DFT results

RbSb [P21/c] / HSE06 hybrid DFT / calculated energy band gap: 1.19 eV [experiment: RbSb (phase not stated): band gap 0.88 eV]
CsRh14Te2 [P4/mmm] / r²SCAN+rVV10 / Wulff-averaged surface energy: 0.79 J/m^2 / fractional area of the dominant set of symmetry-equivalent faces on the Wulff polyhedron: 72 % / flatness of the Wulff polyhedron: 4.78 / elongation of the equilibrium crystal shape: 1 / sphericity of the equilibrium crystal shape: 0.63 / ΔEf (5 nm particle): 0.037 eV per atom
Nb2WO8 [Pmmn] / r2SCAN meta-GGA / magnetization M: 0.00 μ_B/atom
LiZn3InS5 [P1] / r²SCAN+rVV10 / atomic volume: 20.5 Å3/atom
ordered Ga0.5Al1.5Te3 [Pm], (10-1)-oriented surface / r²SCAN+rVV10 / γ_surf: 0.26 J/m^2
Sc2Pt2SnTe [P-4m2], (112)-oriented surface / r2SCAN meta-GGA / r2SCAN molecular adsorption energy of H2: -0.30 eV
RbBaVSe4 [Pnma] / r2SCAN meta-GGA / ΔEf: -1.48 eV per atom
MgBeSe2 [I-42d] / r2SCAN meta-GGA / ε∞ (r2SCAN): 4.94
Ag12Cd6Sn4TaMoTe12Se12 [C2] / r²SCAN+rVV10 (remark: the magnetic order is undecided) / magnetization M: 0.02 μ_B/atom
Ir2Si2O7 [C2/m], (132) surface / r2SCAN meta-GGA / γ_surf: 1.34 J/m^2
Re4As6S3 [R3m] / HSE06 hybrid DFT / calculated minimum vertical gap between the valence and conduction bands: 0.48 eV
CsAlSb4 [Pnma] / HSE06 hybrid DFT / calculated energy band gap: 0.89 eV
AcRhAsO [P4/nmm] / DFT (PBEsol) / atomic volume: 18.9 Å3/atom
ScZr2B6 [R-3m] / r2SCAN meta-GGA / atomic volume: 10.2 Å3/atom
Sn12Ge11TeO48 [P1] / B3LYP / calculated minimum vertical gap between the valence and conduction bands: 2.37 eV / calculated fundamental gap including spin–orbit effects: 1.83 eV / density: 6.47 g/cm3 / formation energy with respect to competing phases: 95 meV/atom
MgCdS2 [P4/mmm] / r²SCAN+rVV10 / density: 4.40 g/cm3 / formation energy with respect to competing phases: 49 meV/atom / cohesion energy: 3.52 eV per atom